Calculated properties

VReP2 (P-3m1, No. 164) | DFT (PBEsol) | electronic density of states near the Fermi level (within about 0.4 eV): 0.504 states/eV per atom | highest zone-center phonon frequency of the computed cell: 458.3 cm^-1
AlB2-type scandium diboride | r2SCAN+D3(BJ) | electronic density of states near the Fermi level (within about 0.4 eV): 0.270 states/eV per atom | isotropically averaged Drude plasma energy: 5.617 eV | unscreened plasma energy in the basal plane: 5.752 eV | Drude ħω_p (c-axis component): 5.337 eV | directionally averaged resistivity–mean free path product: 10.52 10⁻¹⁶ Ω m² | ρ_0λ within the basal plane: 9.869 10⁻¹⁶ Ω m²
Au6Sn2BiSb3 (Amm2, No. 38) | DFT (PBEsol) | electronic density of states near the Fermi level (within about 0.4 eV): 0.452 states/eV per atom | highest zone-center phonon frequency of the computed cell: 146.8 cm^-1 | mixing enthalpy with respect to I4/mmm Au3SnSb2 and I4/mmm Au3SnBi2: 3.283 meV/atom
Sc3Hf2AlRh6 (Immm, No. 71), -3.6% (010) biaxial strain | AM05 | electronic density of states near the Fermi level (within about 0.4 eV): 0.507 states/eV per atom
Ta5Pd (Cmmm) | rev-vdW-DF2 | electronic density of states near the Fermi level (within about 0.4 eV): 0.912 states/eV per atom
antiperovskite Sc3AlC (Pm-3m, No. 221) | DFT (PBEsol) (remark: doubtful: the average over energy may be far from the value at the Fermi level itself, and can even change the other way) | electronic density of states near the Fermi level (within about 0.4 eV): 0.452 states/eV per atom
ordered Ru3Zn2Si0.5Ge0.5 (C2/m, No. 12) | LDA (VWN) | electronic density of states near the Fermi level (within about 0.4 eV): 0.975 states/eV per atom
Ir4Ni (I4/m, No. 87) | TM | electronic density of states near the Fermi level (within about 0.4 eV): 1.181 states/eV per atom